Simulation summary

Mo3Ti2Ta in P4/mmm by TPSS => heat of formation -0.07 eV atom⁻¹
WYO4 in Cmmm by PET-OMAD-S (machine-learned potential) => atomic volume 12.9 Å³/atom
Zn6AuPdIr4 in I4/mmm by vdW-DF3-opt2 => N(E) within ~0.4 eV of E_F 0.476 states/eV per atom
Zr4Nb3 in I4/mmm by DFT (r2SCAN) => N(E) within ~0.2 eV of E_F 1.820 states/eV per atom
Cu4RuTi3 in P4/mmm by PBEsol+DMFT => calculated band gap 0.00 eV
Cd5S3Te2 in I-4m2, -2.25% uniaxial strain along [001] by PET-OMAD-S+D3(BJ) (machine-learned potential) => lowest zone-center optical phonon frequency (negative if imaginary) 26.57 cm-1
Ga2In2ScN5 in Imm2 by DFT-PBEsol => lowest zone-center optical phonon frequency (negative if imaginary) 78.74 cm-1
ZnAgLiBr4 in I-4 by DFT (LDA) => electron effective mass m* 0.28 m_e